## Ga vacancy with added 3 H near the interface of amorphous SiO2 on amorphous InGaZnO4 (model 2), 2.4 Å from interface 1 on the amorphous InGaZnO<sub>4</sub> side
r2SCAN results
remark: one site in one model; one charge is only metastable; the glass itself may hold the carrier; includes a wider rearrangement of the stack; the same calculation in HSE06 missed its lab check
E(+1/0) − E<sub>V</sub>, with E<sub>V</sub> of amorphous InGaZnO<sub>4</sub>: -0.76 eV